compound; symmetry; system; functional; remark; result; lab value
CdPbGe2P4; I-4; -; MS2; -; density of states within about 0.4 eV of the Fermi level 0.143 states/eV per atom; -
In4Al2AsPSb4; C2; -; MN12-SX; -; calculated band gap 0.36 eV; -
MnGeF6; P-1; -; r²SCAN; -; formation energy -2.79 eV per atom; -
Mo4WRu3; P4/mmm; -; MACE-MPA-0 (machine-learned potential); without LO-TO splitting; highest zone-center phonon 181 cm⁻¹; -
zirconium selenide ZrSe5; Cmcm; -1.6% strain applied along the [001] axis; r2SCAN+D3(BJ); -; volume 26.0 Å³ per atom; -
monoclinic H2CdO2; -; biaxially strained by +1% in the (001) plane; r²SCAN; -; "longest distance from Cd to its first shell of neighbours 2.436 Å; strain normal to the (001) plane -1.252 %"; -
lead cadmium tin sulfide PbCdSnS3; P3m1; biaxially strained by -1.5% in the (0001) plane; r²SCAN; -; volume 23.4 Å³ per atom; -
V4Si3Ge; R3; -; MS-PBEl; -; density of states within about 0.2 eV of the Fermi level 0.473 states/eV per atom; -
Ag2NaLiZn2Se4; C222; -; PET-OMat-S (machine-learned potential); -; volume 30.7 Å³ per atom; -
NaLiSrSiO4; I-4; -; r2SCAN+D4; -; static dielectric constant 9.2; -
scandium lead titanium oxide Sc2PbTiO6; R3; -; SevenNet-0 (machine-learned potential); -; lowest optical phonon at the zone centre (negative if imaginary) 79.01 cm⁻¹; -
Pd-Ni-Ag-Sn compound PdNi2AgSn2; Cmmm; biaxially strained by +0.8% in the (100) plane; r²SCAN; -; lowest optical phonon at the zone centre (negative if imaginary) 32.62 cm⁻¹; -
Cu3Al; P63/mmc; -; PET-OMAD-S (machine-learned potential); -; formation energy -0.20 eV per atom; Cu3Al (phase not stated): formation enthalpy -16.8 kcal/mol (298 K)
Zr-Nb-Al compound ZrNb2Al; P4/mmm; -; MS0; -; formation energy -0.10 eV per atom; -
scandium hafnium nitride Sc2HfN; Immm; biaxially strained by -1.2% in the (001) plane; r²SCAN; -; "longest distance from N to its first shell of neighbours 2.238 Å; strain normal to the (001) plane 0.732 %"; -
BeCdSn2Sb3As; Cm; -; MACE-MPA-0 (machine-learned potential); -; formation energy -0.04 eV per atom; -
InGaSe2I2; P1; -; r2SCAN+D3(BJ); -; calculated band gap 1.49 eV; -
Ta2VSiC4; P3m1; -; OFR2; -; volume 12.5 Å³ per atom; -
Zr-V-Mo compound Zr2VMo; Fm-3m; -; MACE-MPA-0 (machine-learned potential); not the ground state; "shear modulus (Hill average) 22.18 GPa; Young's modulus (Hill average) 62.83 GPa; elastic constant C11 185.7 GPa; elastic constant C12 95.13 GPa; elastic constant C44 13.15 GPa; Poisson's ratio (Hill average) 0.416"; -
PtNiGe2Si2; R-3m; +2.4% strain applied along the [0001] axis; r²SCAN; -; "density of states within about 0.2 eV of the Fermi level 0.325 states/eV per atom; energy relative to the unstrained cell 1.642 meV/atom; uniaxial stress, positive in tension 1.433 GPa"; -
tin antimonide Sn7Sb; I-42m; -; LDA; -; calculated band gap 0.00 eV; -
V4GaPb; P4/mmm; -; PBEsol; -; volume 14.9 Å³ per atom; -
copper mercury indium selenide CuHg2InSe4; I-4; -; PBEsol; -; lowest optical phonon at the zone centre (negative if imaginary) 29.13 cm⁻¹; -
Ca-Mg compound Ca4Mg; I4/m; -; PET-OMAD-S (machine-learned potential); -; lowest optical phonon at the zone centre (negative if imaginary) 97.39 cm⁻¹; -